DFT results

Ti2W in P-3m1, neutral Ti-on-W antisite, 27-atom cell
functional: r2SCAN meta-GGA
mean outward displacement of first-shell atoms from the defect site: 0.071 angstrom
greatest distance moved by any host atom: 0.104 angstrom